Simulation summary

Mn5FeAs4 (P-4m2), (103) surface
functional: r²SCAN
surface energy: 0.70 J/m²

TbPoF (P213, cubic), (111)-oriented surface
functional: r²SCAN
surface energy: 0.50 J/m²